SiH3SiH2 adsorbed on Si-terminated tetragonal MoSi2(112) precovered with 1.8 C6H6 per nm², 1.65 nm² cell by rev-vdW-DF2 → shortest bond from adsorbate Si to surface Si 2.37 Å, longest Si-H bond length within the adsorbate 1.51 Å, Si-Si bond length within the adsorbate 2.36 Å
SiH2Cl adsorbed on Ni/Si-terminated NiSi(111) precovered with 6.9 Cl per nm², 1.16 nm² cell by rev-vdW-DF2 → shortest bond from adsorbate Si to surface Si 2.33 Å, shortest bond from adsorbate Si to surface Ni 2.39 Å, shortest bond from adsorbate H to surface Ni 1.61 Å, longest Si-H bond length within the adsorbate 1.61 Å, Si-Cl bond length within the adsorbate 2.06 Å
SiH2CH3 adsorbed on Si-terminated PtSi(011) (axes b < a < c) precovered with 3.8 CH3 per nm², in-plane cell area 1.58 nm² by rev-vdW-DF2 → shortest bond from adsorbate Si to surface Si 2.35 Å, C-H bond length within the adsorbate 1.10 Å, C-Si bond length within the adsorbate 1.88 Å, Si-H bond length within the adsorbate 1.50 Å
SiH3SiH2 adsorbed on Si-terminated NiSi2(111) precovered with 9.5 Cl per nm², in-plane cell area 1.15 nm² by rev-vdW-DF2 (remark: the surface itself rearranges; the layer rearranges into a higher form than its reference, and a lower one may exist) → shortest bond from adsorbate Si to surface Si 2.42 Å, longest Si-H bond length within the adsorbate 1.50 Å, Si-Si bond length within the adsorbate 2.35 Å